Computed values

Q: What does r2SCAN+rVV10, harmonic give for Ag2HgGeTe2Se2 (C2)?
A: The lowest optical phonon at Γ (negative if imaginary) by r2SCAN is 18 cm⁻¹, the highest phonon at Γ without the LO shift by r2SCAN is 266 cm⁻¹, the lowest phonon among the waves that double the cell (negative if imaginary) by r2SCAN is 10 cm⁻¹, the most imaginary phonon (negative, or 0 if there is none) by r2SCAN is 0 cm⁻¹, the top of the phonon spectrum by r2SCAN is 271 cm⁻¹ and the mean phonon frequency by r2SCAN is 112 cm⁻¹.

Task: estimate the r2SCAN0 result for Sn₈Ge₇TaF₄₈ (Fmmm) (remark: the magnetic order is undecided).
Answer: magnetic moment 0.02 μB per atom

Q: What does optB86b-vdW give for skippenite (Bi2TeSe2) (R-3m)?
A: The density is 7.58 g/cm³ and the energy above competing phases is 37 meV/atom.
Measurements on Bi2TeSe2 (R-3m) find a density of 7.94 g/cm³ (tetradymite structure, from X-ray cell).

Task: estimate the r²SCAN result for the Nb₇B₄C₄(001) surface (Immm).
Answer: adsorption energy of whole H2O in r2SCAN -0.59 eV

Task: estimate the r2SCAN+rVV10 result for In₂C₃N₆ (R3̄c).
Answer: density 3.80 g/cm³, energy above competing phases 1 meV/atom and cohesive energy 5.26 eV/atom

Task: estimate the DD-r2SCANH with spin-orbit coupling result for In₂Ag₂GeS₆ (Cc).
Answer: excess of the least direct gap over the band gap by DD-r2SCANH 0.00 eV

Task: estimate the r2SCAN+rVV10 result for Cuᵢ in Zn₂HgMgSe₄ (I4̄2m).
Answer: volume that one added Cu atom takes up 17.5 Å³ and change of the cell's net moment with one Cu atom added 0.00 μB

Q: What does r²SCAN give for the Zr₄GaN₃(101̄2) surface (P6₃/mmc)?
A: The surface energy is 2.06 J/m².

Task: estimate the r2SCAN, from the Fermi surface result for TiGe (Pnma).
Answer: mean plasma frequency 2.02 eV

Task: estimate the the study of adsorption in HSE06 (starting from r2SCAN's structures) result for the α-molybdenum monoboride(112) surface.
Answer: adsorption energy of H by HSE06 -0.296 eV

Task: estimate the r2SCAN+rVV10 result for Pd5SnSe2 (I4/mmm).
Answer: volume 18.0 Å³ per atom

Q: What does r²SCAN give for Ti2WHg (P4/mmm)?
A: The density is 11.63 g/cm³, the energy above competing phases is 13 meV/atom, the cohesive energy is 4.56 eV/atom and the states at Fermi level is 0.78 per eV per atom.